Simulation summary

compound  system  theory  remark  nearest-neighbour Cl–F distance, charge state +3 [Å]
cubic CaF2  Cl in an interstitial position (Cl_i)  DD-RSH-CAM  the guest may have taken a host atom's site  1.73